Simulation summary

When the La_Hf-Zr_Hf associate in monoclinic HfO₂ [P2₁/c] (net spin 2 μB at charge +1 and 1 μB at charge 0) is calculated with HISS, the mass-weighted displacement ΔQ between the charge states (+1/0) is 2.64 amu^½ Å and the largest displacement of an atom between the charge states (+1/0) is 0.28 Å.
When V_Se in zincblende ZnSe (charge +2, no free-carrier scattering, 1e20 defects/cm³) is calculated with PBEsol (partly with r²SCAN force constants) + T-matrix and Boltzmann transport (remark: the same calculation in r2SCAN missed its lab check on dopants that give free carriers; the defect's scattering is probably a little low; a lower structure may have been missed; this charge state may not be the stable one), the mean phonon-defect scattering rate (0.5 THz) is 0.50 ns⁻¹, the mean phonon-defect scattering rate (1 THz) is 13 ns⁻¹, the mean phonon-defect scattering rate (1.5 THz) is 96 ns⁻¹, the mean phonon-defect scattering rate (2 THz) is 92 ns⁻¹ and the mean phonon-defect scattering rate (3 THz) is 90 ns⁻¹.
When In-site Sn in the core of the 30° In-core Shockley partial in InP [F4̄3m] (Burgers vector 1/6⟨112⟩, line along ⟨110⟩, glide plane (111), core structure: glide set, with its core atoms paired along the line, one defect per 16.7 Å of line) is calculated with r²SCAN (remark: this method missed its lab check in Si; includes the potential of a charged line, which depends on the cell), the binding energy to the dislocation (positive if they attract, Fermi level 0.56 eV above the valence band) is 0.74 eV and the binding energy to the dislocation (positive if they attract, Fermi level 1.01 eV above the valence band) is 0.74 eV.
We ran r²SCAN on an O atom (bonded to 1 Ga and 2 Zn; 2.80 Å from the defect) at an O vacancy with one H 2.1 Å away (charge -1; as H on metal; the missing O was bonded to 1 Ga and 2 Zn; the metals nearest to the vacant site are Zn at 1.4 Å, Ga at 1.6 Å, Zn at 2.8 Å, Zn at 3.4 Å and Zn at 3.6 Å) in InGaZnO₄ in the amorphous state (remark: not checked against measurements; a learned potential made the glass; metals trap two of the electrons, and in HSE06 such forms are almost never as stable as charge +1; without the cell's charged background, about 0.2 eV higher per unit of positive charge; with the core hole its sign may differ) and found that its initial-state O 1s binding-energy shift (relative to its element's mean in the defect-free film) is -0.46 eV and its initial-state O 1s binding-energy shift (relative to the same atom without the defect) is -0.08 eV.